DFT results

Crystal  Space group  Method  Bulk modulus B_0 [GPa]
trigonal Mg4CdSe5 (magnesium cadmium selenide)  P3m1, #156  r2SCAN+rVV10  51
rhombohedral Mg2SbSe  R-3m, #166  r²SCAN  57